DFT results

r²SCAN predicts that La2Pd2PAsO2 in P4mm has a V/N of 18.3 Å³ per atom.